Calculations on the gas-phase reaction W(NH2)5 → W(NH2)4 + NH2 with a collision-limit estimate on ωB97M-V//PBE0-D3(BJ) (remark: not checked against measurements; a ground state's spin is unsure) yield a log10 of the upper-bound first-order rate constant (s⁻¹) in the high-pressure limit at 200 °C of -19.0, a log10 of the upper-bound first-order rate constant (s⁻¹) in the high-pressure limit at 300 °C of -12.7 and a log10 of the upper-bound first-order rate constant (s⁻¹) in the high-pressure limit at 400 °C of -8.3.